Calculated properties

- Ba<sub>2</sub>AgO<sub>3</sub> (#71): GGA-PBEsol E<sub>form</sub> -1.93 eV/atom